| compound | symmetry | theory | Co quadrupolar coupling constant CQ (absolute value) [MHz] | Co NQR frequency ν_NQR (highest line) [MHz] | Vzz at the Ge nucleus [×10²¹ V/m²] | (Vxx − Vyy)/Vzz at the Ge site | Ge quadrupolar coupling constant CQ (absolute value) [MHz] | Ge NQR frequency ν_NQR (highest line) [MHz] |
|---|---|---|---|---|---|---|---|---|
| CaCo2GeC | Cmcm | r²SCAN | 58.9 | 12.4 | 6.77 | 0.17 | 32.1 | 5.34 |